SiHCl3/C54-TiSi2(111) (Si termination, F precoverage 13.2 nm⁻²), 1.36 nm² cell by rev-vdW-DF2 (remark: the surface itself rearranges; the layer rearranges into a lower form than its reference; the search may have missed a lower arrangement of the layer; may include a further rebuilding of the surface; the layer is metastable) -> sum of net atomic Bader charges over the adsorbate 0.03 e, change in surface work function after adsorption 0.05 eV, highest adsorbate normal-mode frequency (harmonic approximation) 2188 cm⁻¹
uncovered (111) face of palladium, O atom (bonded to Mo) of intact adsorbed MoO2Cl2, coverage 0.95 per nm² by PBEsol ΔSCF on r2SCAN+rVV10 geometries (remark: its lab check passed, but had no case like this; at best metastable, as a reacted form is lower) -> BE(O 1s) relative to the Fermi edge with single-line experimental calibration 529.48 eV
rhombohedral LAO, Hf substituting for Al next to an O vacancy defect, charge +1, atom: O with 1 Al at 1.86 Å, 1 Hf at 2.01 Å and 4 La at 2.59 to 2.93 Å, 2.0 Å from the defect by PBEsol ΔSCF on r2SCAN geometries (remark: such values missed their lab check) -> O 1s binding energy shift with respect to the pristine bulk 0.43 eV
IGZO (P2/m), Hf substituting for In next to a Zn-on-Ga antisite, Ga and Zn ordered in rows, charge +1, spin 1/2, on the In site with 6 O at a mean 2.19 Å, about Cs symmetry, nucleus: Hf with 7 O at 2.08 to 2.33 Å, part of the defect, 6.18 Å from the atom with the most spin by DD-PBE0 on HSE06 geometries -> ∫(ρ↑ − ρ↓) dV over the atom's Voronoi cell 0.000 electrons
corundum (aluminum oxide), C substituting for Al next to Y substituting for Al, charge -1, C1 symmetry by RPBE at r2SCAN's lattice (remark: the structure may be metastable in r2SCAN) -> average distance between the defect C atom and 2 neighboring O atoms 1.479 Å
monoclinic hafnia, Ba substituting for Hf next to Zr substituting for Hf, charge -1, spin 1/2, about C1 symmetry, nucleus: O with 3 Hf at 2.05 to 2.12 Å, 2.66 Å from the atom with the most spin by hybrid DFT (HSE06) (remark: this charge is never the stable one) -> ¹⁷O isotropic hyperfine coupling constant -5.99 MHz, ¹⁷O dipolar hyperfine coupling T (A∥ = a_iso + 2T) -4.01 MHz, ¹⁷O quadrupolar coupling constant C_Q -0.72 MHz, η_EFG 0.82, ∫(ρ↑ − ρ↓) dV over the atom's Voronoi cell 0.022 electrons, net s-electron spin within the atom's projector augmented-wave sphere 0.001 electrons
(10-10) surface of AlN with one OH bonded to each outermost aluminum atom and one H to each outermost nitrogen atom, etch step *NH + HCl(g) → Cl (held as an anion, near the surface but with no covalent bond to it) + *NH-H (HCl splitting its H-Cl bond), 0.93 nm² cell by rev-vdW-DF2//r2SCAN+rVV10 (remark: not checked against measurements; other bonds change too; the surface is metastable, as it has a lower form) -> relative energy of the product (separated reactants = 0) -0.72 eV
B4 zinc(II) oxide, S substituting for O next to an O vacancy defect, charge +1, spin 1/2, about Cs symmetry, nucleus: O with 4 Zn at 1.93 to 1.99 Å, 3.49 Å from the atom with the most spin, mean of 2 alike by hybrid DFT (HSE06) (remark: this charge is never the stable one) -> ¹⁷O isotropic hyperfine coupling constant -21.5 MHz, ¹⁷O dipolar hyperfine coupling T (A∥ = a_iso + 2T) -5.41 MHz, ¹⁷O quadrupolar coupling constant C_Q -0.93 MHz, η_EFG 0.44, ∫(ρ↑ − ρ↓) dV over the atom's Voronoi cell 0.035 electrons, net s-electron spin within the atom's projector augmented-wave sphere 0.003 electrons
oxygen interstitial (O_i) in the vicinity of the monolayer WS2/a-HfO2 interface, 0.1 Å into the monolayer WS2 from interface 1, bonded to 1 S at charge 0, bonded to 1 H + 1 Hf at charge -2 by HISS (remark: one site in one model; a metastable level in HSE06; the defect moves or rebonds away from this site; its depth differs with its charge; the same calculation in HSE06 missed its lab check) -> (-1/-2) charge transition level above the VBM of monolayer WS2 0.17 eV
Cr segregated at the Σ5 (210)[001] symmetric tilt grain boundary in fcc Rh, one solute atom per 0.81 nm² by DFT (PBEsol) (remark: only its sign in r2SCAN was checked against measurements) -> Rice-Wang ΔW_sep per solute, no solute migration to a better surface site after cleavage (< 0 embrittling) 0.64 eV
amorphous indium-gallium oxide (2:1 In:Ga), O atom (bonded to 3 In and 1 Ga; 2.85 Å from the defect) at interstitial H (charge -1; as H on metal; nearest metals In at 1.8 Å, In at 2.0 Å, Ga at 2.7 Å, In at 3.5 Å and In at 3.6 Å) by HSE06 on r2SCAN geometries (remark: such values missed their lab check; a learned potential made the glass; usually not the lowest form at this charge; includes a lasting rearrangement of the glass) -> ¹⁷O C_Q -3.23 MHz
polar orthorhombic (Pca21) Hf0.5Zr0.5O2 with Ho on 6.25% of the cation sites and compensating vacancies on 1.56% of the O sites, stress-free, one quasi-random Hf15Zr15Ho2O63 cell by HSE06 on r2SCAN+rVV10 geometries (remark: not checked against measurements; 4f levels left out) -> calculated bandgap (counting any defect levels) 4.88 eV